Task: estimate the r2SCAN with semicore states result for an O atom (bonded to 3 In and 1 Zn at 1.93 to 2.50 Å) in amorphous indium-zinc oxide (1:1 In:Zn) (defect-free quenched configuration #2) (remark: such values missed their lab check; a learned potential made the glass).
Answer: quadrupole coupling C_Q of ¹⁷O 2.75 MHz

Q: What does DFT-r2SCAN give for an O atom (bonded to 3 Ga; 3.23 Å from the defect) at interstitial H (charge +1; as a hydroxyl; nearest metals Ga at 2.4 Å, Ga at 2.5 Å, Ga at 2.7 Å, Ga at 3.1 Å and Ga at 3.3 Å) in Ga2O3 in the amorphous phase (remark: such values missed their lab check; a learned potential made the glass; includes a lasting rearrangement of the glass)?
A: The quadrupole coupling C_Q of ¹⁷O is 5.82 MHz and the field-gradient asymmetry η is 0.20.